DFT results

| Formula | Space group | Case | experimental value | Functional | Remark | Result |
|---|---|---|---|---|---|---|
| Bi₃AlO | Pm-3m | - | - | MACE-MPA-0 (machine-learned potential) | - | longitudinal speed of sound in a polycrystal 3.162 km/s; transverse speed of sound in a polycrystal 1.028 km/s; elastic Debye temperature 117.6 K |
| Mg₆La₄LiAg | Fmm2 | - | - | r2SCAN+SOC | - | energy of formation -0.11 eV/atom |
| CaMg₂P₂O₈ | P-3 | - | - | r2SCAN+D4 | - | lowest optical phonon at the zone centre (negative if imaginary) 84.40 cm⁻¹; mean electronic relative permittivity 2.409; long-wavelength refractive index (mean over directions) 1.552; birefringence (extraordinary less ordinary index) 0.001 |
| ZrPtSe₂Te₂ | Cm | - | - | r2SCAN+D3(BJ) | - | volume 25.7 Å³/atom |
| Y₄AgCd | P4/mmm | - | - | MACE-MPA-0 (machine-learned potential) | - | shear modulus (Hill average) 23.72 GPa; Young's modulus (Hill average) 61.33 GPa; elastic constant C11 72.81 GPa; elastic constant C12 26.28 GPa; elastic constant C13 43.76 GPa; elastic constant C33 77.30 GPa |
| BeHg₃S₂Te₂ | R3m | - | - | AK13 | - | calculated band gap 0.00 eV |
| Mg₂CoZn₂Cu | C2/m | - | - | r2SCAN+SOC | - | calculated band gap 0.00 eV |
| CoCu₃ | R-3m | - | - | PBEsol | without LO-TO splitting | top optical phonon 278 cm-1 |
| B2 cobalt monosilicide | - | under biaxial strain of -2.25% in the (001) plane | - | PBEsol+DMFT | - | largest lasting moment of a d shell in the paramagnet 0.239 μB; largest instantaneous moment of a d shell 1.312 μB; mass enhancement of the quasiparticles 1.476 |
| RbAlTe2 | I4/mcm | - | - | SG4 | - | volume 32.9 Å³/atom |
| Be₂SnSiP₄ | I-4 | - | - | evGW@r2SCAN | - | calculated smallest direct gap 2.075 eV |
| Nb2Co | I4/mmm | - | - | LAK | - | density of states within about 0.2 eV of the Fermi level 0.732 states/eV per atom; mean Fermi velocity 3.570 10⁵ m/s; spin polarisation near the Fermi level 19.14 %; largest spin moment on one atom 1.777 μB |
| C54 titanium disilicide | - | under uniaxial strain of -1.2% in the [100] direction | unstrained TiSi2 (face-centred orthorhombic, Fddd): band gap 0 eV (a metal, no gap) | TM | - | calculated band gap 0.00 eV |
| HfFeIrIn | F-43m | - | - | r2SCAN | - | energy of formation -0.36 eV/atom |
| CsRbSr₂As₂ | P4mm | - | - | PBEsol | - | energy of formation -0.79 eV/atom |
| Zr₆AlN | R-3 | - | - | MACE-MPA-0 (machine-learned potential) | - | energy of formation -0.55 eV/atom |